We ran r²SCAN+rVV10 on triclinic LiAg2AuBr6 (space group P1) and found that its mean atoms-in-molecules (AIM) basin volume for Li is 4.0 Å³, its mean atoms-in-molecules (AIM) basin volume for Ag is 20.5 Å³, its mean atoms-in-molecules (AIM) basin volume for Au is 20.6 Å³ and its mean atoms-in-molecules (AIM) basin volume for Br is 33.3 Å³.